We ran r2SCAN on KInS (P21/m) and found that its smallest first-neighbour distance of indium is 2.635 angstrom and its longest In–X distance (X = first-shell neighbor) is 2.896 angstrom.
We ran r2SCAN on InGaAl4P2As4 (Cm, No. 8) and found that its smallest first-neighbour distance of indium is 2.546 angstrom and its longest In–X distance (X = first-shell neighbor) is 2.612 angstrom.
We ran r2SCAN on RbK2InCl4 (P2/m, No. 10) and found that its smallest first-neighbour distance of indium is 3.224 angstrom and its longest In–X distance (X = first-shell neighbor) is 3.236 angstrom.
When Ba2AuIn3 (Cm) is calculated with r2SCAN, the smallest first-neighbour distance of indium is 2.909 angstrom and the longest In–X distance (X = first-shell neighbor) is 3.229 angstrom.